gas-phase dissociative ionization e⁻ + SiCl3(NHMe) → SiCl2(NHMe) + Cl⁺ + 2 e⁻
functional: r²SCAN-D4//ωB97X-D3(BJ)
remark: not checked against measurements
thermodynamic energy threshold E$_{thr}$ at 0 K: 17.64 eV